At the DFT-r2SCAN level, C_i at the asymmetric 22° GB (10 -9 -1 7)/(5 -11 6 7), hcp Ru (MLFF-screened site, rank 31 out of 101 counting from the most stable, areal solute concentration 0.84 atoms/nm²) (remark: not checked against measurements; the solute changed the boundary's structure) shows a segregation energy vs. lowest-energy bulk site in Ru (E_seg < 0: bound) of -1.26 eV.